* alpha-alumina, point defect Si_Al, charge -1, atom: Al with 6 O at 1.99 to 2.05 Å and 1 Si at 2.35 Å, 2.3 Å from the defect: PBEsol ΔSCF on r2SCAN geometries (remark: such values missed their lab check, which had only other elements) Al 2p core-level shift relative to the perfect crystal -0.71 eV
* amorphous Al2O3 on amorphous SiO2, Al atom (bonded to 4 O at 1.70 to 1.93 Å; 2.6 Å from the defect's centre; 3.0 Å into the amorphous Al2O3 from the interface) at an O vacancy (charge +2; 0.6 Å into the amorphous Al2O3 from the interface) in a stack: r2SCAN ΔSCF on HSE06 geometries (remark: atoms' shifts narrowly missed their lab check; one small model of the interface; the frozen core made Al's shifts 12% off in test molecules) Al 2p CLS vs. the same atom with the defect absent 2.04 eV